{"compound": "(110)-oriented orthorhombic Ti₃GeC surface", "space_group": "#63", "system": "film thickness 9.1 Å", "method": "r²SCAN", "work function φ [eV]": 3.49}
{"compound": "WAl", "system": "(001)-oriented film, ≈12-Å-thick layer, film plane {100} in the underlying cubic frame, outermost Al exchanged for Pt", "method": "optB86b-vdW", "work function φ [eV]": 5.29}
{"compound": "(110)-oriented tetragonal ordered TiIn₀.₅Ga₀.₅ surface", "space_group": "#123", "system": "film thickness 4.1 Å", "method": "r²SCAN", "work function φ [eV]": 4.21}
{"compound": "Mg2NiSi", "space_group": "P63/mmc", "system": "(11-20) surface, 4.1 Å film", "method": "r²SCAN", "work function φ [eV]": 3.82}
{"compound": "(110)-oriented cubic Ra₂SrPtO₆ surface", "space_group": "#225", "system": "film thickness 6.1 Å", "method": "GGA-PBEsol", "work function φ [eV]": 3.94}
{"compound": "(110)-oriented orthorhombic Ti₂ZnO surface", "space_group": "#63", "system": "film thickness 8.7 Å", "method": "HSE12s", "work function φ [eV]": 3.05}
{"compound": "(110)-oriented tetragonal CrRh₈ surface", "space_group": "#139", "system": "film thickness 11.3 Å", "method": "r2SCAN+rVV10", "work function φ [eV]": 4.96}
{"compound": "(112̄0)-oriented hexagonal WMo₂Ru₃ surface", "space_group": "#187", "system": "film thickness 4.1 Å", "method": "GGA-PBEsol", "work function φ [eV]": 4.19}
{"compound": "orthorhombic WSnS₄", "space_group": "#59", "system": "nanosheet, 4-layer", "method": "HISS", "work function φ [eV]": 6.36}
{"compound": "(110)-oriented cubic K₂NaZnF₆ surface", "space_group": "#225", "system": "film thickness 11.7 Å", "method": "GGA-PBEsol", "work function φ [eV]": 7.53}
{"compound": "(0001)-oriented rhombohedral Au₂AgZn₄ surface", "space_group": "#166", "system": "film thickness 13.8 Å", "method": "GGA-PBEsol", "remark": "doubtful", "work function φ [eV]": 4.24}
{"compound": "ordered Sc₂In₀.₅Al₀.₅", "system": "(112̄0)-oriented film, roughly 7 Å in thickness, outermost Al sites occupied by Ge", "method": "vdW-DF3-opt2", "work function φ [eV]": 3.88}
{"compound": "(100)-oriented tetragonal CaMgIn surface", "space_group": "#129", "system": "film thickness 13.3 Å", "method": "r²SCAN", "work function φ [eV]": 3.26}
{"compound": "(100)-oriented orthorhombic NbVC surface", "space_group": "#62", "system": "film thickness 15.7 Å", "method": "BLYP", "work function φ [eV]": 3.26}
{"compound": "(100)-oriented tetragonal SrAg₂GaSi surface", "space_group": "#107", "system": "film thickness 6.7 Å", "method": "HISS", "work function φ [eV]": 3.85}
{"compound": "(010)-oriented orthorhombic PdZn₅ surface", "space_group": "#65", "system": "film thickness 11.5 Å", "method": "r²SCAN", "work function φ [eV]": 4.44}
{"compound": "Sn2HgS3", "space_group": "I4/mmm", "system": "(100) surface, 5.9 Å film", "method": "HSE03+SOC", "remark": "doubtful: this k-mesh is coarse for a metal", "work function φ [eV]": 4.60}
{"compound": "(100)-oriented tetragonal BaZnAlSi₂ surface", "space_group": "#119", "system": "film thickness 8.9 Å", "method": "HSE", "work function φ [eV]": 3.41}
{"compound": "(101)-oriented tetragonal Hf₅Fe₄Pd surface", "space_group": "#123", "system": "film thickness 9.1 Å", "method": "GGA-PBEsol", "work function φ [eV]": 4.03}
{"compound": "(001)-oriented tetragonal HfNbSn surface", "space_group": "#139", "system": "film thickness 22.7 Å", "method": "BEEF-vdW", "work function φ [eV]": 3.94}
{"compound": "(010)-oriented orthorhombic PtSbSe surface", "space_group": "#31", "system": "film thickness 5.2 Å", "method": "r²SCAN", "work function φ [eV]": 4.17}
{"compound": "CoPd", "system": "(10-10) film, about 9 Å thick ({211} on the underlying cubic axes), with Pt for the outermost Pd", "method": "r²SCAN", "work function φ [eV]": 4.94}
{"compound": "monoclinic HfSbS₄", "space_group": "#12", "system": "nanosheet, 2-layer", "method": "rVV10", "work function φ [eV]": 6.21}
{"compound": "Y₃Rh₂Sn", "system": "(101)-oriented film, thickness: approx. 10 Å, indexing: ordered cell", "method": "HSE", "work function φ [eV]": 3.07}